Simulation summary

crystal  space group  system  theory  result
YFeIrSi2(100) surface  I-4m2  film thickness 6.0 Å  PBEsol+DMFT  largest screened d-shell local moment in the paramagnetic phase 1.703 μB; largest instantaneous d-electron local moment 2.213 μB; QP mass enhancement 2.745
CuAg3TiTe4  I222  -  DFT (PBEsol)  atomic volume 27 Å3/atom
Mo6PtAl  P-4m2  -  optB88-vdW  density of states within about 0.4 eV of the Fermi energy 0.774 states/eV per atom
Pb3Sn2Se5(11-20) surface  R-3m  film thickness 4.3 Å  DFT-LDA  electron affinity 3.7 eV